tetragonal CaLaAlO4(1 0 0) slab (I4mm, tetragonal), 7.4 Å film by GGA-PBEsol → electron affinity 1.5 eV
rhombohedral GaS (R-3m, rhombohedral), nanosheet, 4 layers by PBE+D3(BJ) → electron affinity 4.0 eV
orthorhombic ordered CdS0.8Se0.2(1 0 0) slab (Imm2, orthorhombic), 4.2 Å film by GGA-PBE → electron affinity 3.6 eV
LiGaS2 (I-42d), (110) surface, 8.0 Å film by optB88-vdW → electron affinity 3.6 eV
monoclinic ordered GeS0.5Te0.5(0 1 0) slab (Cm, monoclinic), 12.1 Å film by GGA-PBE → electron affinity 4.1 eV
GeBiSbTe4 (R3m), sheet, 2 layers by rev-vdW-DF2 (remark: doubtful) → electron affinity 4.4 eV
tetragonal WS3 (P4/ncc, tetragonal), nanosheet, 1 layer by r2SCAN+D3(BJ) → electron affinity 4.7 eV
orthorhombic ordered Cs0.5Rb0.5O(1 0 0) slab (Imm2, orthorhombic), 4.2 Å film by PBE+D3 → electron affinity 0.9 eV
monoclinic InGaAlP3(0 1 0) slab (Cm, monoclinic), 5.9 Å film by LDA → electron affinity 5.1 eV
orthorhombic AlNbO4(0 1 0) slab (Cmmm, orthorhombic), 9.7 Å film by LDA → electron affinity 5.9 eV
monoclinic ordered Hf0.5Zr0.5Se2 (C2/m, monoclinic), nanosheet, 1 layer by GGA-PBEsol → electron affinity 5.2 eV
delafossite LaCuO2(11-20) slab, 3.8 Å film by HSE → electron affinity 1.4 eV
GaP, (110) film, about 10 Å thick by r2SCAN+D3(BJ) → electron affinity 4.4 eV
rhombohedral Mg2CdZnO4(11-20) slab (R3m, rhombohedral), 6.2 Å film by vdW-DF → electron affinity 4.0 eV
Zn3SO2 (Cmc21), (110) surface, 15.5 Å film by PBE0@PBE → electron affinity 4.3 eV
monoclinic LiScTe4(0 0 1) slab (P21/c, monoclinic), 13.9 Å film by GGA-PBEsol → electron affinity 4.4 eV
B1 CaO(0 0 1) slab, 9.7 Å film by GGA-PBE → electron affinity 1.2 eV [lab value: CaO (Fm-3m): electron affinity = 1 eV]
rhombohedral ordered InP0.5Sb0.5(11-20) slab (R3m, rhombohedral), 8.8 Å film by GGA-PBEsol → electron affinity 3.9 eV
orthorhombic CsCNO(0 0 1) slab (Pnma, orthorhombic), 11.2 Å film by PBE+D4 → electron affinity 1.1 eV
zinc-blende GaSb(1 1 0) slab, 12.8 Å film by LDA → electron affinity 4.3 eV [lab value: electron affinity = 4.06 eV (single crystal, (110) face, photoelectric threshold minus gap)]
CsNbF6 (R-3), (11-20) surface, 12.0 Å film by rSCAN → electron affinity 4.1 eV
chalcopyrite AgGaS2(1 1 0) slab, 8.2 Å film by HSE06@PBE → electron affinity 4.1 eV
Si3Ge2Sn (Imm2), (100) surface, 8.0 Å film, hydrogen-capped by LDA → electron affinity 3.6 eV
antifluorite Li2S(1 1 0) slab, 6.1 Å film by WC → electron affinity 2.1 eV